Computed values

- gas-phase DEA reaction SiCl2(OSiH3) + e⁻ → SiCl(OSiH3)⁻ + Cl: CCSD(T)//ωB97X-D3(BJ) (remark: not checked against measurements) thermochemical threshold energy at 0 K 2.05 eV